| Crystal | System | Theory | Remark | Result |
|---|---|---|---|---|
| gas-phase reaction Si(CH3)3(N(C(CH3)(NCH3))(CH3)) → Si(CH2)(CH3)(N(C(CH3)(NCH3))(CH3)) + CH4 | - | PBE0-D3(BJ) | not checked against measurements | ΔH$_r$(T = 298 K) 169.6 kJ/mol; ΔS at 298 K and 1 bar 159 J/(mol K) |
| gas-phase formation of Ti(NH$_2$NH)F$_3$ and HF from TiF$_4$ and N$_2$H$_4$ by protonolysis | - | PW6B95-D3(BJ)//ωB97X-D3(BJ) | the same calculation in ωB97M-V missed its lab check on transition metals' reaction enthalpies | ΔH$_r$(T = 298 K) 42.1 kJ/mol |
| gas-phase reaction Al(C2H5)2I → Al(C2H5)I + C2H5 | - | r²SCAN-D4//PBE0-D3(BJ) | not checked against measurements | ΔH$_r$(T = 298 K) 284.9 kJ/mol |
| gas-phase reaction Zr(nPr)4 → ZrH(nPr)3 + propene | - | ωB97M-V//PBE0-D3(BJ) | not checked against measurements | 298 K reaction enthalpy 111.1 kJ/mol; Gibbs free energy change of the reaction at 298 K and 1 bar 62 kJ/mol; Gibbs free energy change of the reaction at 500 K and 1 bar 26 kJ/mol; Gibbs free energy change of the reaction at 700 K and 1 bar -11 kJ/mol |
| gas-phase reaction CH3CH(CH3)NH2 → CH3CHCH2 + NH3 | - | r²SCAN-D4//PBE0-D3(BJ) | not checked against measurements | ΔH$_r$(T = 298 K) 64.7 kJ/mol |
| gas-phase reaction SeH(hmds) → Se + SiMe3(NHSiMe3) | hmds: bis(trimethylsilyl)amido | CCSD(T)//PBE0-D3(BJ) | not checked against measurements | 298 K reaction enthalpy 107.0 kJ/mol |
| gas-phase reaction As(OEt)3 → As(OH)(OEt)2 + C2H4 | - | r²SCAN-D4//PBE0-D3(BJ) | not checked against measurements | 298 K reaction enthalpy 60.0 kJ/mol |
| the gas-phase reaction Al(C2H5)2(CH3O) → Al(C2H5)(CH3O) + C2H5 | - | CCSD(T)//PBE0-D3(BJ) | not checked against measurements | ΔH$_r$(T = 298 K) 319.2 kJ/mol |
| vapor-phase conversion of Ir(CH$_2$CHCH$_2$)(CO)$_3$ and BH$_3$ into IrH(CO)$_3$ and BH$_2$CH$_2$CHCH$_2$ by exchange of ligands | - | ωB97M-V//ωB97X-D3(BJ) | not checked against measurements | ΔH$_r$(T = 298 K) -6.9 kJ/mol; ΔG$_r$ at 1 bar and 100 °C -24.7 kJ/mol; ΔG$_r$ at 1 bar and 200 °C -29.8 kJ/mol; ΔG$_r$ at 1 bar and 300 °C -34.9 kJ/mol; ΔG$_r$ at 1 bar and 400 °C -40.0 kJ/mol |
| gas-phase reaction Al(CH3CH(CH2)CH3)2Cl → AlCl + CH3CH(CH3)CH2CH2CH(CH3)CH3 | - | ωB97M(2)//PBE0-D3(BJ) | not checked against measurements | ΔH$_r$(T = 298 K) 85.3 kJ/mol |
| the gas-phase reaction CH3C(CH3)C(CH3)CH3 → dmbd + H2 | dmbd: 2,3-dimethylbutadiene | CCSD(T)//PBE0-D3(BJ) | not checked against measurements | ΔH$_r$(T = 298 K) 109.6 kJ/mol |
| the gas-phase reaction BMe2(iPr) → BHMe2 + propene | - | ωB97M-V//PBE0-D3(BJ) | not checked against measurements | 298 K reaction enthalpy 121.4 kJ/mol; Gibbs free energy change of the reaction at 298 K and 1 bar 72 kJ/mol; Gibbs free energy change of the reaction at 500 K and 1 bar 37 kJ/mol; Gibbs free energy change of the reaction at 700 K and 1 bar 2 kJ/mol |
| protonolysis reaction IrF$_6$ + (CH$_3$)$_3$CNH$_2$ → Ir((CH$_3$)$_3$CNH)F$_5$ + HF in the gas phase | - | PW6B95-D3(BJ)//ωB97X-D3(BJ) | the same calculation in ωB97M-V missed its lab check on transition metals' reaction enthalpies; spin-contaminated; strong spin-orbit coupling is left out | ΔH$_r$(T = 298 K) -133.8 kJ/mol |
| gas-phase formation of Mo(NH$_2$NH)Cl$_4$ and HCl from MoCl$_5$ and N$_2$H$_4$ by protonolysis | - | CCSD(T)//ωB97X-D3(BJ) | the same calculation in ωB97M-V missed its lab check on transition metals' reaction enthalpies | ΔH$_r$(T = 298 K) -63.2 kJ/mol |
| gas-phase reaction MgI2 + NH3 → MgI(NH2) + HI | - | PBE0-D3(BJ) | not checked against measurements | 298 K reaction enthalpy 142.0 kJ/mol; reaction entropy change at 298 K, 1 bar 16 J/(mol K) |
| the gas-phase reaction Hf(OtBu)4 → Hf(OH)(OtBu)3 + Me2C=CH2 | - | ωB97M(2)//PBE0-D3(BJ) | not checked against measurements | 298 K reaction enthalpy 78.2 kJ/mol |